First-principles data

The (102) surface plane of ZnGa2GeN4 (I-42m) was studied in r²SCAN+rVV10, where its E_surf equals 2.26 J m-2.
The (101) surface of SrZnBi2 (I4/mmm) was studied in r²SCAN+rVV10, where its E_surf equals 0.58 J m-2.
Within DFT (r2SCAN), the (101) surface plane of Dy2Tl (Pmmn) (remark: perhaps lowered by a distortion) is found to have an E_surf of 1.06 J m-2.
The (110) surface of BaLa2PdO5 (P4/mbm) was studied in DFT (r2SCAN), where its E_surf equals 1.27 J m-2.
Within DFT (r2SCAN), the (01-15) surface plane of Er2Fe3Al (R-3m) is found to have an E_surf of 1.60 J m-2.
Within r²SCAN+rVV10, the (001) surface plane of Al4SiO8 (C2/m) is found to have an E_surf of 1.42 J m-2.
Within DFT (r2SCAN), the (211) surface plane of Tb2Rh6Si (Fm-3m) is found to have an E_surf of 2.10 J m-2.
Within DFT-PBEsol, the (01-15) surface plane of Y3Rh4Hg (R-3m) is found to have an E_surf of 1.58 J m-2.
The (10-13) surface plane of Sn3Te2Se (P-3m1) was studied in r²SCAN+rVV10 (remark: perhaps lowered by a distortion), where its E_surf equals 0.34 J m-2.
The (100) surface plane of LiCa3Te4 (Pm-3m) was studied in r²SCAN+rVV10, where its E_surf equals 0.37 J m-2.
The (310) surface plane of BaSr2Sn3O9 (C2) was studied in r²SCAN+rVV10, where its E_surf equals 1.60 J m-2.
Within DFT (r2SCAN), the (102) surface plane of LiSrCu (Pnma) is found to have an E_surf of 0.55 J m-2.
Within DFT (r2SCAN), the (10-2) surface plane of Ca3WO6 (tricalcium tungstate) (P21/c) (remark: perhaps lowered by a distortion) is found to have an E_surf of 1.14 J m-2.
Within DFT (r2SCAN), the (211) surface plane of Ba3Bi5O12 (Ia-3d) is found to have an E_surf of 0.30 J m-2.
The (010) surface plane of Y3CBi (Cmcm) was studied in DFT (r2SCAN), where its E_surf equals 0.86 J m-2.
Within r²SCAN+rVV10, the (310) surface of Ag2CdGeTe2Se2 (C2) is found to have an E_surf of 0.41 J m-2.
Within DFT (r2SCAN), the (010) surface plane of Mo3Al2Si4 (C2) is found to have an E_surf of 2.30 J m-2.
Within r²SCAN+rVV10, the (10-1) surface of TlBiP2Se6 (P21/c) is found to have an E_surf of 0.27 J m-2.
The (001) surface plane of Pd4GeSb (Pnma) was studied in DFT (r2SCAN), where its E_surf equals 0.97 J m-2.
The (0001) surface plane of CaZn2P2 (P-3m1) was studied in r²SCAN+rVV10, where its E_surf equals 0.73 J m-2.
The (20-23) surface plane of Re2C (P63/mmc) was studied in DFT (r2SCAN), where its E_surf equals 3.95 J m-2.
The (01-11) surface of DyFe2Al (P-3m1) was studied in DFT (r2SCAN), where its E_surf equals 1.61 J m-2.
The (101) surface plane of HgZn2Te3 (Cc) was studied in DFT (r2SCAN), where its E_surf equals 0.25 J m-2.
Within DFT (r2SCAN), the (310) surface of Pd4Cu3 (C2/m) is found to have an E_surf of 1.66 J m-2.